First-principles data

Within DD-r2SCAN + one-dimensional multiphonon theory with HSE06 coupling, a Co substitutional on Hf in ZrHfO₄ (#7) (overall spin moment 4 μB when the defect charge is +1, 5 μB when it is 0, metastable arrangement when it is +1) (remark: the same atoms are lower as another defect; may be a broken-symmetry spin state; the host also self-traps holes; from an extrapolated curve; near or past the s-wave limit, so it only shows fast capture; such values missed their lab check badly, and real capture can be far faster) is found to have a direct MPE hole capture cross section at 300 K (initial charge 0) of 3.6e-14 cm².